Calculated properties

Si3C2Ge in C2221; LDA (remark: doubtful: the gap is so narrow that the bands may be inverted); effective mass of electrons: 0.23 m0
cubic Sn3Si5 in P-43m; WC; volume: 25.4 Å^3/atom